{"compound": "MgAlBO₄", "space_group": "Pnma, #62", "system": "N-for-O substitution", "method": "the study of a defect (r²SCAN, against HSE06's band edges)", "defect formation energy (DFE) with E_F at the center of the band gap, under defect-favoring growth conditions [eV]": 1.74}
{"compound": "MgSiP2", "space_group": "Pna21", "system": "interstitial H", "method": "the study of a defect (r²SCAN+rVV10, against HSE06's band edges)", "defect formation energy (DFE) with E_F at the center of the band gap, under defect-favoring growth conditions [eV]": 1.47}
{"compound": "Be₂SnSiSbAs₃", "space_group": "P222₁, #17", "system": "H interstitial defect", "method": "the study of a defect (r²SCAN+rVV10, against HSE06's band edges)", "defect formation energy (DFE) with E_F at the center of the band gap, under defect-favoring growth conditions [eV]": 1.67}
{"compound": "LiCuZnSiS4", "space_group": "P-421m", "system": "P on S's site", "method": "the study of a defect (r²SCAN, against HSE06's band edges)", "defect formation energy (DFE) with E_F at the center of the band gap, under defect-favoring growth conditions [eV]": 1.11}
{"compound": "SrCaB10C4N4H6", "space_group": "Cm", "system": "Be on B's site", "method": "the study of a defect (r²SCAN, against HSE06's band edges)", "defect formation energy (DFE) with E_F at the center of the band gap, under defect-favoring growth conditions [eV]": 0.47}
{"compound": "K₂AgSb", "space_group": "Cmcm, #63", "system": "H interstitial defect", "method": "the study of a defect (r²SCAN+rVV10, against HSE06's band edges)", "defect formation energy (DFE) with E_F at the center of the band gap, under defect-favoring growth conditions [eV]": 1.47, "H⁺ interstitial formation energy at the valence band edge [eV]": 0.63}
{"compound": "Ca₃PbS₄", "space_group": "P2₁/m, #11", "system": "P-for-S substitution", "method": "the study of a defect (r²SCAN, against HSE06's band edges, with one trapped carrier's self-interaction removed)", "defect formation energy (DFE) with E_F at the center of the band gap, under defect-favoring growth conditions [eV]": 0.66}
{"compound": "Mg₄CuZn₄AlSi₁₀P₂₀", "space_group": "I4̄, #82", "system": "B-for-Si substitution", "method": "the study of a defect (r²SCAN, against HSE06's band edges)", "defect formation energy (DFE) with E_F at the center of the band gap, under defect-favoring growth conditions [eV]": 1.27}
{"compound": "ScAl3N4", "space_group": "Pm-3m", "system": "F on N's site", "method": "the study of a defect (r²SCAN, against HSE06's band edges)", "defect formation energy (DFE) with E_F at the center of the band gap, under defect-favoring growth conditions [eV]": 0.35}
{"compound": "Bi₂GeTeO₈", "space_group": "C2, #5", "system": "Cl interstitial defect", "method": "the study of a defect (r²SCAN, against HSE06's band edges)", "defect formation energy (DFE) with E_F at the center of the band gap, under defect-favoring growth conditions [eV]": 3.12, "mid-gap formation enthalpy ΔH_f of the Cl interstitial (Δμ_Cl = 0 relative to the element) [eV]": 1.92}
{"compound": "NaLaSe2", "space_group": "C2/m", "system": "As on Se's site", "method": "the study of a defect (r²SCAN+rVV10, against HSE06's band edges, with one trapped carrier's self-interaction removed)", "defect formation energy (DFE) with E_F at the center of the band gap, under defect-favoring growth conditions [eV]": 0.29}
{"compound": "Sr₃Al₂P₄", "space_group": "C2/c, #15", "system": "vanadium-for-Al substitution", "method": "the study of a defect (r²SCAN, against HSE06's band edges)", "defect formation energy (DFE) with E_F at the center of the band gap, under defect-favoring growth conditions [eV]": 0.70}
{"compound": "CaPbMgTe₃", "space_group": "P3m1, #156", "system": "H interstitial defect", "method": "the study of a defect (r²SCAN, against HSE06's band edges)", "defect formation energy (DFE) with E_F at the center of the band gap, under defect-favoring growth conditions [eV]": 1.82}
{"compound": "WPN", "space_group": "P3m1", "system": "interstitial H", "method": "the study of a defect (r²SCAN, against HSE06's band edges)", "defect formation energy (DFE) with E_F at the center of the band gap, under defect-favoring growth conditions [eV]": 2.44}
{"compound": "CdRh₂S₄", "space_group": "Fd3̄m, #227", "system": "H interstitial defect", "method": "the study of a defect (r²SCAN, against HSE06's band edges)", "defect formation energy (DFE) with E_F at the center of the band gap, under defect-favoring growth conditions [eV]": 1.64, "H⁺ interstitial formation energy at the valence band edge [eV]": 0.67}
{"compound": "chalcopyrite BeCN₂", "system": "H interstitial defect", "method": "the study of a defect (r²SCAN, against HSE06's band edges)", "defect formation energy (DFE) with E_F at the center of the band gap, under defect-favoring growth conditions [eV]": 3.50}
{"compound": "InAlSb₂", "space_group": "I4̄2d, #122", "system": "H interstitial defect", "method": "the study of a defect (r²SCAN+rVV10, against HSE06's band edges)", "defect formation energy (DFE) with E_F at the center of the band gap, under defect-favoring growth conditions [eV]": 1.79}
{"compound": "P3O6N", "space_group": "P-62c", "system": "interstitial H", "method": "the study of a defect (r²SCAN, against HSE06's band edges, with one trapped carrier's self-interaction removed)", "defect formation energy (DFE) with E_F at the center of the band gap, under defect-favoring growth conditions [eV]": 0.81}
{"compound": "CaGaGeN₃", "space_group": "Cc, #9", "system": "Cu-for-Ga substitution", "method": "the study of a defect (r²SCAN, against HSE06's band edges)", "defect formation energy (DFE) with E_F at the center of the band gap, under defect-favoring growth conditions [eV]": 3.35}
{"compound": "hafnium trisulphide (HfS₃)", "space_group": "P2₁/m, #11", "system": "P-for-S substitution", "method": "the study of a defect (r²SCAN+rVV10, against HSE06's band edges)", "defect formation energy (DFE) with E_F at the center of the band gap, under defect-favoring growth conditions [eV]": 2.10}
{"compound": "ilmenite-type MgGeO3", "space_group": "R-3", "system": "interstitial Cl", "method": "the study of a defect (r²SCAN, against HSE06's band edges)", "defect formation energy (DFE) with E_F at the center of the band gap, under defect-favoring growth conditions [eV]": 7.70, "mid-gap formation enthalpy ΔH_f of the Cl interstitial (Δμ_Cl = 0 relative to the element) [eV]": 6.50}
{"compound": "stannite Cu₂HgGeS₄", "space_group": "I4̄2m, #121", "system": "H interstitial defect", "method": "the study of a defect (r²SCAN, against HSE06's band edges)", "defect formation energy (DFE) with E_F at the center of the band gap, under defect-favoring growth conditions [eV]": 1.35}
{"compound": "RbTl2BiSe3", "space_group": "P213", "system": "interstitial H", "method": "the study of a defect (r²SCAN+rVV10, against HSE06's band edges)", "defect formation energy (DFE) with E_F at the center of the band gap, under defect-favoring growth conditions [eV]": 1.41, "H⁺ interstitial formation energy at the valence band edge [eV]": 0.52}
{"compound": "SiSBr₂", "space_group": "C2/c, #15", "system": "Al-for-Si substitution", "method": "the study of a defect (r²SCAN+rVV10, against HSE06's band edges, with one trapped carrier's self-interaction removed)", "defect formation energy (DFE) with E_F at the center of the band gap, under defect-favoring growth conditions [eV]": 0.17}